DFT results

Calculations on O-vacancy defect in an a-In-Ta-O film composition of In:Ta = 5:1 (atomic) with r2SCAN (remark: a learned potential made the glass; not checked against measurements) yield a site-to-site standard deviation of the minimum single-hop vacancy migration barrier, q = +2 of 0.29 eV.